Simulation summary

At the r2SCAN meta-GGA level, an O vacancy with 2 H added, near the interface between amorphous SiO₂ and the amorphous InGaZnO₄ beneath it (model 2) (z = 0.4 Å into amorphous SiO₂, with z = 0 at interface 1) (remark: one site in one model; includes a wider rearrangement of the stack; its depth differs with its charge; not checked against measurements) shows a binding energy (positive if bound) relative to 2 free H atoms (charge 0 before and after) of 4.57 eV.

According to HSE06 hybrid DFT, an Ag-for-Mg substitution in rock salt magnesium monoxide (charge +2, spin 1/2, about D4h symmetry, nucleus: Ag with 6 O at 2.02 to 2.17 Å, part of the defect and with the most spin) has a net spin on the atom (in its Voronoi cell) of 0.312 electrons, a net s spin on the atom (in its PAW sphere) of -0.004 electrons, a net p spin on the atom (in its PAW sphere) of -0.007 electrons, a net d spin on the atom (in its PAW sphere) of 0.336 electrons and a net f spin on the atom (in its PAW sphere) of -0.001 electrons.

According to LAK on r2SCAN geometries, an O atom (bonded to 3 In; 3.86 Å from the defect) at an O vacancy with one H 4.0 Å away (charge -1; as H on metal; the missing O was bonded to 4 In; the metals nearest to the vacant site are In at 1.7 Å, In at 1.9 Å, In at 2.0 Å, Zn at 3.7 Å and Ga at 3.8 Å) in amorphous phase of In-Ga-Zn-O with 4:1:1 cation stoichiometry (remark: such values missed their lab check; a learned potential made the glass; metals trap two of the electrons, and in HSE06 such forms are almost never as stable as charge +1) has a quadrupole coupling C_Q of ¹⁷O of 3.34 MHz.

At the RPBE on r2SCAN geometries level, an Au-for-Ti substitution in RuTi in Pm3̄m, No. 221 (remark: not checked against measurements; may not be converged with the cell's size) shows a solution energy (against bulk Au and bulk Ti) of 2.14 eV.

At the GGA-PBEsol level, the Au_n cluster (n = 2) adsorbed on a 1T-phase SnS₂ monolayer (lowest-energy structure found, unreacted with the surface) (remark: the same calculation in r2SCAN+rVV10 missed its lab check) shows an energy per atom relative to the bulk metal of 1.60 eV and a binding energy per atom against free atoms (positive if bound) of 2.13 eV.

At the r2SCAN+rVV10 level, the reaction Ge-Ge + H2 → Ge-H + H-Ge of one molecule with one Ge-Ge bond in amorphous GeSe (at one 2.7 Å bond picked for a low transition state, with the attacked Ge bonded to 3 Se and 1 Ge, and the leaving Ge to 2 Se and 2 Ge at angles of 101°, 113° and 127° to the bond) (remark: barely checked against measurements; a learned potential made the glass; other bonds change too; probably about 0.2 eV too low, to judge by coupled cluster on molecules) shows a transition-state energy (relative to the free gas and the empty glass) of 0.86 eV and an activation barrier (from the molecule's lowest state beside the bond) of 0.41 eV.

According to HSE06 on r2SCAN+rVV10 geometries, wurtzite GaN with Mg on 16.7% of the cation sites and Hf on 16.7% of the cation sites ((0001) film at 0% biaxial strain, one quasi-random Ga32Mg8Hf8N48 cell, lowest unconstrained path found for polarization reversal in 48 formula units) (remark: not checked against measurements) has a switching barrier of 82.3 meV per formula unit.

According to HISS, a Tc-for-Ti substitution in antiferrodistortive strontium titanium trioxide (spin state with total moment 0 μB for defect charge +3 and 1 μB for defect charge +2) (remark: depends on the cell's size; may include a distortion of the host itself; such barriers missed their lab check, and real ones can be far lower) has a Marcus capture barrier (electron capture at charge +3) of 0.88 eV, a classical capture barrier from the configuration-coordinate curves (hole capture at charge +2) of 0.01 eV and a Marcus capture barrier (hole capture at charge +2) of 0.01 eV.

According to HSE06 hybrid DFT, the Mg-Ti pair (Mg_Si–Ti_Si) in β-trisilicon tetranitride (spin state with total moment 1 μB for defect charge +1 and 0 μB for defect charge 0) has a mass-weighted displacement ΔQ between the charge states (+1/0) of 1.12 amu^½ Å and a largest displacement of an atom between the charge states (+1/0) of 0.11 Å.

At the r2SCAN+rVV10 level, the band of the antisymmetric W-F stretch of F bonded to W (mixed with the motion of the slab's own bonds; the higher in wavenumber of 2 such; 2 modes per cell) at the reacting site after the step O-SiMe3* + WF6 → O-WF5* + SiMe3F (earlier: SiMe3(NMe2) binds at O-H and loses NMe2 as HNMe2) on (101)-oriented alpha-cristobalite SiO₂ with 4.9 Q3 Si-OH surface sites per nm² (lateral cell size 1.6 nm²) (remark: such values missed their lab check in r2SCAN+rVV10; the product may have lower forms; less sure, as it couples to atoms that were held) shows a harmonic wavenumber of the band's lowest mode of 670 cm-1, a harmonic wavenumber of the band's highest mode of 693 cm-1, a harmonic wavenumber (as seen by a field normal to the surface) of 675 cm-1 and a harmonic wavenumber (as seen by a field parallel to the surface) of 681 cm-1.

According to RPBE//rev-vdW-DF2, the reaction 5 Mo(C6H6)2(g) + 3 SiH3CH3(g) → Mo5Si3(s) + 21/2 C6H6(g) + 15/2 H2(g) (remark: this method missed its lab check, putting depositions too far uphill) has an electronic reaction energy of -9.70 eV, a reaction free energy with each gas at 1 bar (200 °C) of -16.47 eV, a reaction free energy with each gas at 1 bar (300 °C) of -17.74 eV and a reaction free energy with each gas at 1 bar (400 °C) of -19.03 eV.

According to r2SCAN+rVV10, an F atom (in F4Mo; bonded to Mo; F-Mo 1.80 Å) of reacted MoF6 (split into F4Mo (on Hf and O) and 2 × F (on Hf)) on bare, unpassivated (001) surface of the monoclinic polymorph of HfO₂ (0.95 nm⁻² coverage) (remark: the surface is metastable, as it has a lower form; other products may be lower) has a height above the adsorbate-free surface's top heavy atom of 2.8 Å.